Computed values

compound  symmetry  experimental value  functional  result
cubic Zr6PbSn  Pm-3  -  DFT-PBEsol  volume 21.8 A^3/atom
orthorhombic ScCoSi  Pnma  -  r2SCAN, from the Fermi surface  average unscreened plasma frequency 1.50 eV
hexagonal LiTcN2  P63/mmc  -  DFT-r2SCAN  formation enthalpy -0.58 eV atom⁻¹
GeRuTe  P21/c  -  DFT-r2SCAN  optical permittivity ε_opt 21.02; wavenumber of the softest optical phonon 74 1/cm; ω_max(Γ) with LO–TO splitting 281 1/cm; average Ru BEC -5.97 e; maximum refractive index n over all polarization directions 4.94
rhombohedral Ba2TlSn4Bi  R-3m  -  r2SCAN+rVV10  density 7.21 g/cm³; decomposition energy ΔE_d (compound minus competing phases) 58 meV per atom; atomisation energy per atom 3.41 eV atom⁻¹; DOS at the Fermi level 0.51 per eV per atom
rhombohedral Ca3AsP  R-3  -  r2SCAN+rVV10  volume 29.7 A^3/atom
SrCaS4  I422  -  a calculation of effective masses (r2SCAN on HSE06+D3's structure, without spin-orbit coupling)  ⟨m_h*⟩ (r²SCAN) 0.49 m₀; m*_DOS,e 2.37 m₀; electron effective mass in the lightest direction 0.46 m₀; heaviest principal electron mass 2.06 m₀; energy of the next band above the CBM at the same k-point, relative to the CBM 0.61 eV; hole density-of-states effective mass 0.61 m₀
trigonal Ba2Pt  P-3m1  -  DFT-PBEsol  formation enthalpy -0.60 eV atom⁻¹
hexagonal HgZn2S3  P61  -  r2SCAN+rVV10  wavenumber of the lowest optical phonon at the Γ point 26 1/cm; ω_max(Γ) with LO–TO splitting 339 1/cm
cubic lithium sulfide  -  density 1.64 g/cm³ (cubic, 298 K)  DFT-r2SCAN  density 1.65 g/cm³; decomposition energy ΔE_d (compound minus competing phases) -791 meV per atom
rhombohedral LiAgGe2Te3  R3m  -  DFT-HSE06  calculated min. direct gap 1.37 eV
Tl2ReNCl4  P4mm  -  DFT-r2SCAN  calculated min. direct gap 1.15 eV
cubic LiScAl2  F-43m  -  DFT-r2SCAN  formation enthalpy -0.20 eV atom⁻¹
orthorhombic beryllium metaphosphate  C2221  -  r2SCAN+rVV10  wavenumber of the lowest optical phonon at the Γ point 24 1/cm; ω_max(Γ) with LO–TO splitting 1364 1/cm
trigonal Cs3Sb2I3Br6  P3m1  -  r2SCAN+rVV10  total magnetic moment per atom 0.00 Bohr magnetons per atom
cubic TiRe  Pm-3m  -  DFT-r2SCAN  formation enthalpy -0.43 eV atom⁻¹
Ba3Au2  P4/mbm  -  DFT-r2SCAN  density 7.22 g/cm³; decomposition energy ΔE_d (compound minus competing phases) 17 meV per atom; atomisation energy per atom 3.23 eV atom⁻¹; DOS at the Fermi level 0.51 per eV per atom
orthorhombic LaAsS  Pnma  -  r2SCAN+D4  volume 23.8 A^3/atom
La6ThIn  Fm-3m  -  r2SCAN+rVV10  volume 32.8 A^3/atom
Ga3AlS4  P21/m  -  DFT-r2SCAN  m*_DOS,e 1.13 m₀; electron effective mass in the lightest direction 0.48 m₀; heaviest principal electron mass 0.95 m₀; energy of the next band above the CBM at the same k-point, relative to the CBM 0.04 eV; hole density-of-states effective mass 2.51 m₀; smallest principal effective mass of holes 0.29 m₀
orthorhombic CsNbMoO6  Ima2  -  DFT-r2SCAN  density 4.88 g/cm³; decomposition energy ΔE_d (compound minus competing phases) -15 meV per atom; atomisation energy per atom 5.81 eV atom⁻¹
hexagonal YbCdPb  P-6m2  -  BEEF-vdW  formation enthalpy -0.25 eV atom⁻¹
NaNiAs  P4/nmm  -  DFT-PBEsol  density 4.92 g/cm³; DOS at the Fermi level 0.79 per eV per atom
orthorhombic Ra2SrBr6  Immm  -  r2SCAN+rVV10  density 4.97 g/cm³; decomposition energy ΔE_d (compound minus competing phases) 36 meV per atom; atomisation energy per atom 4.03 eV atom⁻¹